## CrF6Hf in No. 139, at 3 GPa
DFT-PBEsol results
average volume per atom: 16 A^3/atom

## BCo4La in No. 191, FM spin arrangement
DFT-PBEsol results
formation energy from the elements: -0.2 eV per atom

## C18H16Se2 in No. 14
vdW-DF3-opt1 results
calculated band gap: 2.5 eV

## Al6AsP4Sb in No. 21
HLE16 results
directionally averaged hole effective mass (harmonic mean): 0.374 m_0

## Ni3Pt5Si4 in No. 121, I-42m-ordered, unlike-pair fraction 58%
DFT (LDA) results
remark: doubtful: it includes the strain energy of another functional's geometry
formation energy from the elements: -0.6 eV per atom

## Sr2ScTaO6 in P4/mmm
DFT (LDA) results
remark: doubtful
directionally averaged hole effective mass (harmonic mean): 1.420 m_0

## Mg2Y3Sn in P-3m1
DFT (LDA) results
calculated band gap: 0.0 eV

## Ni4AgSe8 in F-43m, +2.4% uniaxial strain along [111], other dimensions held
r²SCAN+rVV10 results
electronic density of states near the Fermi level (within about 0.4 eV): 0.552 states/eV per atom
strain energy Es: 3.481 meV/atom
stress along the uniaxial loading direction (positive for tension): 2.343 GPa

## Cu3Ga2Pt2 in No. 160
PET-OMAD-S (machine-learned potential) results
softest optical mode frequency at q = 0 (negative if unstable): 38.97 cm⁻¹

## Ge4Si3Sn3 in No. 44, +1.5% equibiaxial strain in (001)
SevenNet-0 (machine-learned potential) results
average volume per atom: 26 A^3/atom

## HgMgSe4Zn2 in No. 40
DFT-PBEsol results
formation energy from the elements: -0.7 eV per atom

## C6Nb2Ta3W in No. 156
rSCAN results
electronic density of states near the Fermi level (within about 0.4 eV): 0.358 states/eV per atom

## C4CrMo2W in No. 44, Imm2-ordered, unlike-pair fraction 67%
DFT-PBEsol results
formation energy from the elements: -0.2 eV per atom

## CuNi4Pt5 in No. 123
BEEF-vdW results
electronic density of states near the Fermi level (within about 0.2 eV): 1.253 states/eV per atom
spin polarisation near the Fermi level: -45.17 %
largest local magnetic moment (spin contribution): 0.671 μB

## CdIrRhTi in No. 216
PET-MAD-S 1.6 (machine-learned potential) results
c44: 88.33 GPa
isotropic Poisson ratio (VRH): 0.355
polycrystalline longitudinal sound velocity: 4.831 km s⁻¹
polycrystalline transverse sound velocity: 2.290 km s⁻¹
Debye temperature derived from elastic moduli: 308.0 K

## Mo2S4Se2W in No. 156
r²SCAN+D3(BJ) results
average volume per atom: 19 A^3/atom